Calculated properties

K$_{4}$Pd$_{2}$TeSe$_{3}$ (Cm, monoclinic) by HSE06 (remark: doubtful: it includes the strain energy of another functional's geometry) -> mixing enthalpy with respect to Immm K$_{2}$PdSe$_{2}$ and Immm K$_{2}$PdTe$_{2}$ 10.38 meV atom⁻¹